When the reaction NH2* → NH* + H* (ligand's decomposition on a metal; following NH3 → NH2* + H) on pristine Ir(111) surface (lateral cell area of 1.02 nm²) is calculated with transition-state theory on RPBE//r2SCAN+rVV10 (remark: not checked against measurements), the log10(k/s⁻¹) at 100 °C is -0.7, the log10(k/s⁻¹) at 200 °C is 2.3, the log10(k/s⁻¹) at 300 °C is 4.2 and the log10(k/s⁻¹) at 400 °C is 5.6.
When Au on In's site in zinc-blende InP [F-43m] (charge +1, spin 3/2, about Td symmetry, nucleus: In with 4 P at 2.56 Å, 7.22 Å from the atom with the most spin, mean of 12 alike) is calculated with PBEsol on HSE06 geometries (remark: the ground state is unsure; a mean over unlike nuclei or directions; not a gapped ground state in this method; the isotropic part lacks core polarization), the indium-115 isotropic HFC constant is -4.73 MHz and the anisotropic ¹¹⁵In hyperfine interaction constant b (A∥ = a + 2b) is -0.12 MHz.
We ran PBEsol ΔSCF on HSE06+D3(BJ) geometries on an S atom (bonded to 3 Mo at 2.35 to 2.37 Å; 3.1 Å from the defect's centre; 1.5 Å into the monolayer MoS2 from the other interface) at an S vacancy (charge -2; spin moment 2 μB; 1.5 Å into the monolayer MoS2 from the interface) in a stack of amorphous HfO2 on monolayer MoS2 (remark: atoms' shifts narrowly missed their lab check; one small model of the interface) and found that its initial-state part of the S 2p shift (relative to the mean line inside the monolayer MoS2 without the defect) is -1.05 eV and its final-state (screening) part of the S 2p shift (relative to the mean line inside the monolayer MoS2 without the defect) is 0.14 eV.
When SiH3N(CH3)2(ad) → SiH2N(CH3)2(ad) + H(ad) on Co/Si-terminated CoSi(100) precovered with CH2CHCH2 at 3.4 × 10¹⁴ cm⁻² (lateral cell area: 1.17 nm²) is calculated with rev-vdW-DF2 (remark: this method missed its lab check on clean surfaces' barriers; the barrier may be too high, as the path starts above the reactants' lowest state; the layer rearranges into a higher form than its reference, and a lower one may exist), the apparent activation energy relative to the gas-phase reactant is -0.49 eV and the ΔEa,app (covered − clean), with gas-phase reference states is 1.48 eV.
When SiH3Cl(a) → SiH3(a) + Cl(a) on Si-terminated TaSi2(10-12) predosed to a coverage of 7.9 Br atoms/nm² (lateral cell area: 1.53 nm²) is calculated with harmonic transition-state theory on rev-vdW-DF2 (remark: this method missed its lab check on clean surfaces' barriers; the surface itself rearranges; an adsorbed state may be short-lived; the layer has a lower arrangement that the search missed; the layer rearranges into a higher form than its reference, and a lower one may exist; may include a further rebuilding of the surface), the lg(k_fwd/s⁻¹) at 200 °C is -8.7, the lg(k_fwd/s⁻¹) at 300 °C is -5.5 and the lg(k_fwd/s⁻¹) at 400 °C is -3.3.
When Ru on Ga's site in zinc-blende GaAs [F-43m] is calculated with DD-RSH-CAM (remark: unreliable, as a larger cell changes the relaxation energy greatly), the dFC (electron capture, initial charge state +1) is 0.21 eV.
When BP (F-43m) at 3.12% Se occupancy of the P site (1.3×10²¹ Se atoms per cm³) (periodic neutral impurities, r2SCAN lattice of the undoped host, spin-orbit coupling neglected) is calculated with r²SCAN (remark: the same calculation in HSE06 missed its lab check), the EF relative to the VB edge is 1.684 eV, the optical effective mass of electrons m*_opt is 0.432 m0 and the ħω_p is 2.07 eV.
We ran PBEsol on r2SCAN geometries on Re at the Ti position in titanium disilicide (TiSi2) [Cmcm, No. 63] (rich limits from the elemental reference phases or the onset of spontaneous vacancy formation, neglecting secondary compound phases) (remark: not checked against measurements) and found that its dissolution energy of Re from bulk Re (Ti-rich) is 2.38 eV and its dissolution energy of Re from bulk Re (Si-rich) is 0.36 eV.
When the Ni/Si-terminated NiSi(010) slab with Nb substituted for one of its top-layer Si atoms (axes chosen so that b < a < c) is calculated with r2SCAN+rVV10 on rescaled rev-vdW-DF2 geometries (remark: the same calculation in rev-vdW-DF2 missed its lab check on pure metals), the formation energy of substitutional Nb on the Si site (referenced to the elemental solids) is 1.12 eV and the ΔE_seg (this site minus the equivalent site at 5.0 Å depth) is -0.86 eV.
We ran LC-ωPBE-D3(BJ)/SMD//B3LYP-D4 on the rupture of the silicon-silicon bond of SiH2-SiH2 by the aqueous OH⁻ anion in the SiH2(SiH2)4 ring used to model amorphous silicon (3 additional explicit water molecules, 1 M etchant, associative mechanism) (remark: this method missed its lab check; the change with temperature is unreliable) and found that its log10(k_Eyring/s⁻¹) per bond at 80 °C with 1 mol/L etchant is 1.2.
We ran r²SCAN on Ga-on-Si substitution near the SiO2/polar GaN interfaces (5.9 Å into the amorphous SiO2 from interface 1, the Ga face, (0001), of GaN against SiO2, at a site bonded to 4 O, Fermi level at the VBM of GaN, against α-Ga and Si) (remark: one site in one model; not checked against measurements) and found that its defect formation energy in charge state 0 is 5.62 eV and its defect formation energy in charge state -1 is 5.66 eV.
When an N atom (in C9H17N2Zr; bonded to 2 C and Zr; accepting an H bond from N; one of 2 alike) of the adsorbed product of the step N-H* + ZrCp(NMe2)3 → N-Zr(C5H5)(NMe2)2* + HNMe2 on (NH2 + H)/AlN(10-10) (one Al-NH2 bond per top Al, one N-H bond per top N) (adsorbed at a surface density of 1.08 × 10¹⁴ per cm²) is calculated with r2SCAN+rVV10 (remark: the product may have lower forms), the r(N-C) is 1.45 angstrom, the r(N-Zr) is 2.18 angstrom, the hydrogen-bond distance to the H of the donor N–H group is 2.18 angstrom and the Δz above the uppermost heavy atom of the adsorbate-free surface is 2.2 angstrom.
When a Zn atom (bonded to 4 O; 3.99 Å from the defect) at an O vacancy holding one H (charge -1; as H on metal; the missing O was bonded to 2 In, 1 Ga and 1 Zn; nearest metals Ga at 1.9 Å, Zn at 2.1 Å, In at 2.2 Å, In at 2.4 Å and In at 3.6 Å) in In-Ga-Zn oxide (amorphous, 3:2:1 metal atomic ratio) is calculated with r²SCAN (remark: not checked against measurements; a learned potential made the glass; it may ionize in a larger cell; metals trap two of the electrons, and in HSE06 such forms are almost never as stable as charge +1; without the cell's charged background, about 0.2 eV higher per unit of positive charge; with the core hole its sign may differ), the Zn 1s binding energy shift without final-state effects, relative to the Zn average in the defect-free film is 0.20 eV and the defect-induced initial-state shift in the Zn 1s binding energy of the same atom is 0.05 eV.
We ran rev-vdW-DF2//r2SCAN+rVV10 on the reaction O-H* + BCl3 → O-BCl2* + HCl (first ligand exchange) on chlorinated α-Al2O3(0001), with 5.1 terminal Cl and 5.1 bridging OH per nm² (1.37 nm² cell) (remark: not checked against measurements) and found that its initial-state adsorption energy ΔE_ads (negative if energetically favourable) is -0.21 eV and its E_rxn at the preferred site among those considered (non-interacting reactants to non-interacting products) is 0.90 eV.
When the reaction Rh(CH2CHCHCH2)(Cp)* → Rh(CH2CHCCH2)(Cp)* + H* on Rh(211) precovered with 7.3 CO per nm² (lateral cell area: 1.78 nm²) is calculated with r2SCAN+rVV10//rev-vdW-DF2 (remark: the same calculation in rev-vdW-DF2 missed its lab check on clean surfaces' barriers; the slab's lower magnetic state isn't used; it binds differently on the clean surface), the ΔEa,app (covered − clean), with gas-phase reference states is 0.61 eV.
When a primary B recoil in boron nitride (BN) (h-BN structure, bonded to 3 N, 192-atom cell, 0 K, r2SCAN+rVV10 lattice parameters, PKA direction [-1 0.31 0.69 0.57] in four-index notation, 47° off-bond, 0.8 Å impact parameter on the N atom 4.0 Å ahead, individual trajectory, recoil energy 42.8 eV) is calculated with r2SCAN molecular dynamics, the potential energy relative to the perfect crystal at 22.73 fs is 25.85 eV, the potential energy relative to the perfect crystal at 34.48 fs is 32.83 eV, the potential energy relative to the perfect crystal at 50.63 fs is 32.67 eV, the potential energy relative to the perfect crystal at 77.72 fs is 33.87 eV, the potential energy relative to the perfect crystal at 113.78 fs is 30.51 eV and the potential energy relative to the perfect crystal at 172.07 fs is 28.57 eV.
We ran r2SCAN+rVV10 on one Sc atom on free-standing graphene with a divacancy rebuilt as three pentagons and three heptagons (at the transition state for passing through) (remark: the spin state depends on the k-mesh) and found that its Hirshfeld spin population of Sc, N↑ − N↓ is 0.01 Bohr magnetons and its net spin moment is 0.03 Bohr magnetons.
We ran HSE06-D3//r2SCAN+rVV10 on atomic N adsorbed on fluorinated anatase TiO2(001), with 4.7 terminal F per nm² (adsorbate surface density 0.78 × 10¹⁸ m⁻²) (remark: not checked against measurements; the real surface's reconstruction is left out; a bond of the surface opens) and found that its adsorbate binding energy Eb (more negative = stronger binding) is -1.75 eV and its binding energy relative to ½ N2 (negative = more stable than ½ N2) is 3.16 eV.
We ran r²SCAN on an O atom (bonded to 4 Zn; 2.72 Å from the defect) at interstitial H (charge -1; as a hydroxyl; nearest metals Zn at 2.3 Å, Zn at 2.3 Å, Zn at 2.4 Å, Zn at 2.6 Å and Zn at 2.9 Å) in Ga-Zn-O in the amorphous phase (Ga:Zn at. ratio 1:5) (remark: such values missed their lab check; a learned potential made the glass; it may ionize in a larger cell; metals trap two of the electrons, and in HSE06 such forms are almost never as stable as charge +1; includes a lasting rearrangement of the glass; the sign means little, as η is near 1) and found that its C_Q(¹⁷O) is 1.74 MHz and its asymmetry parameter η of the electric field gradient tensor is 0.98.
We ran LAK on r2SCAN geometries on an O atom (bonded to 3 In; 3.01 Å from the defect) at an O vacancy (charge +2; the missing O was bonded to 3 In; nearest metals In at 2.0 Å, In at 2.3 Å, Zn at 3.3 Å, In at 3.3 Å and In at 3.6 Å) in In-Zn-O in the amorphous phase (In:Zn at. ratio 2:1) (remark: such values missed their lab check; a learned potential made the glass; the structure isn't a minimum in HSE06; includes a lasting rearrangement of the glass) and found that its C_Q(¹⁷O) is 4.16 MHz.
We ran r2SCAN+rVV10//rev-vdW-DF2 on the reaction NiCl2* + H* → NiCl* + HCl* on Al/Ni-terminated NiAl(110) precovered with 12.8 H per nm² (0.94 nm² cell) (remark: the same calculation in rev-vdW-DF2 missed its lab check on clean surfaces' barriers; the layer rearranges into a higher form than its reference, and a lower one may exist) and found that its activation barrier with respect to the separately adsorbed reactants is 1.17 eV, its reverse activation energy relative to the separately adsorbed products is 0.37 eV and its ΔEa,app (covered − clean), with gas-phase reference states is -0.19 eV.
When the gas-phase reaction [LaMe3]2 → 2 LaMe3 is calculated with a collision-limit estimate on PBE0-D3(BJ) (remark: not checked against measurements), the log10 of the upper limit to the high-pressure-limit rate constant (s⁻¹) at 200 °C is -4.6, the log10 of the upper limit to the high-pressure-limit rate constant (s⁻¹) at 300 °C is -0.4 and the log10 of the upper limit to the high-pressure-limit rate constant (s⁻¹) at 400 °C is 2.5.
We ran TASK on r2SCAN+rVV10 geometries on an MFM capacitor at V = 0 (film: Pca21 HfO2 (001), both electrodes: TaN (111) with N termination) (8 cation monolayers, rocksalt TaN epitaxially strained to the ferroelectric, atomically sharp interfaces, monodomain, P referenced to the Fm-3m fluorite phase) (remark: the same calculation in r2SCAN+rVV10 missed its lab check; an electrode reconstructed; includes any change in the interface's bonding) and found that its electron barrier with polarization pointing away from the electrode minus that with it pointing toward the electrode is -2.22 eV.
We ran r²SCAN on an O vacancy with added H and OH near the interface of SiO2 on Si0.5Ge0.5(001) strained to Si (d_int = 0.3 Å (in Si0.5Ge0.5, from interface #1)) (remark: one site in one model; a lower structure may be missing; not checked against measurements) and found that its passivation reaction energy (negative = exothermic) with H2 and O2 molecules as reservoirs, EF at mid-gap of Si0.5Ge0.5 is -3.89 eV and its passivation reaction energy (negative if exothermic) from H2O (Fermi level at mid-gap of Si0.5Ge0.5) is -1.40 eV.
When an O atom (bonded to 2 In and 2 Ga; to 1 In and 2 Ga without the defect; 2.23 Å from the defect) at an O vacancy (charge +2; the missing O was bonded to 3 Ga; nearest metals Ga at 2.0 Å, Ga at 2.1 Å, Ga at 2.2 Å, In at 3.2 Å and Ga at 3.7 Å) in amorphous In-Ga oxide (In:Ga = 1:2) is calculated with HSE06 on r2SCAN geometries (remark: such values missed their lab check; a learned potential made the glass; includes a lasting rearrangement of the glass), the C_Q(¹⁷O) is -3.85 MHz.
When tetragonal Hf0.5Zr0.5O2:Zn,W (P42/nmc, 6.25% Zn and 6.25% W relative to all cations) (fully relaxed, single Hf14Zr14Zn2W2O64 SQS) is calculated with HSE (remark: not checked against measurements; the tetragonal cell is distorted, and is tetragonal only on average), the smallest pseudocubic lattice constant is 5.069 angstrom, the bpc (apc ≤ bpc ≤ cpc) is 5.086 angstrom and the longest edge of the pseudocubic cell is 5.271 angstrom.
We ran r2SCAN+rVV10 on rev-vdW-DF2 geometries on an ordered monolayer of the carboxylic acid C7HF5O2 (R-COOH → RCOO* + ½ H2, R = pentafluorophenyl) on bare Cu(100) substrate (remark: not checked against measurements; a small difference, which magnifies errors) and found that its energy change per molecule added on taking the packing density from 2.63 to 3.16 per nm² (negative if energy is released) is -1.8 eV and its energy change per molecule added on taking the packing density from 3.16 to 3.94 per nm² (negative if energy is released) is -1.7 eV.
When W at the Hf position in polar orthorhombic hafnium dioxide [Pca21, No. 29] (total magnetic moment 1 μB for q = -5 and 0 μB for q = -6) is calculated with DD-r2SCAN (remark: one charge is never the lowest (negative U); the same atoms are lower as another defect; an unsure charge correction; such barriers missed their lab check, and real ones can be far lower), the classical electron capture barrier at charge -5 from the configuration coordinate diagram is 0.18 eV and the Marcus barrier height for electron trapping at the defect with charge -5 is 0.08 eV.
When the gas-phase ligand exchange TiCpCl3 + SiH3N(CH3)2 → Ti(N(CH3)2)CpCl2 + SiH3Cl is calculated with transition-state theory with Eckart tunneling on r2SCAN-D4//ωB97X-D3(BJ) (remark: not checked against measurements), the common logarithm of the high-pressure limiting rate coefficient in cm³ molecule⁻¹ s⁻¹ at 100 °C is -26.6, the common logarithm of the high-pressure limiting rate coefficient in cm³ molecule⁻¹ s⁻¹ at 200 °C is -24.6, the common logarithm of the high-pressure limiting rate coefficient in cm³ molecule⁻¹ s⁻¹ at 300 °C is -23.3 and the common logarithm of the high-pressure limiting rate coefficient in cm³ molecule⁻¹ s⁻¹ at 400 °C is -22.4.
When a Zn atom (bonded to 4 O; 3.82 Å from the defect) at an O vacancy (charge 0; the missing O was bonded to 2 In and 2 Zn; nearest metals In at 1.2 Å, Zn at 2.0 Å, In at 2.5 Å, Zn at 2.7 Å and Zn at 3.6 Å) in In-Zn-O in the amorphous phase (In:Zn at. ratio 1:5) is calculated with r²SCAN (remark: not checked against measurements; a learned potential made the glass; with the core hole its sign may differ), the Zn 1s binding energy shift without final-state effects, relative to the Zn average in the defect-free film is 0.02 eV and the defect-induced initial-state shift in the Zn 1s binding energy of the same atom is 0.17 eV.
When the etch step *RuCl3 + *Cl → RuCl4(g) (the Ru is an adatom, and takes Cl from the terrace) on RuAl(110) with 6.0 Cl per nm² on its terrace (1.00 nm² cell) is calculated with r2SCAN+rVV10 (remark: not checked against measurements; r2SCAN+rVV10's magnetism here may be an artefact), the reaction energy with the products still adsorbed is -0.17 eV.
We ran HSE on an O vacancy near the interface of Al2O3 on Ga-terminated GaAs(001) (0.1 Å into the amorphous Al2O3 from interface 2, the lower cation-terminated (001) face of GaAs against Al2O3, at a site bonded to 1 Al + 2 Ga) (remark: one site in one model; a lower structure may be missing; this method missed its lab check; includes rebonding) and found that its mass-weighted displacement ΔQ between charge states +2 and 0 is 18.9 amu^½ Å.